First-principles data

compound  symmetry  functional  remark  mixing enthalpy with respect to Fm-3m Fr2MnCl6 and Fm-3m Fr2MnI6 [meV per atom]
Fr2MnI2Cl4  I4/mmm, No. 139  PBEsol  doubtful: the cell and its end members may not have kept one structure  3.566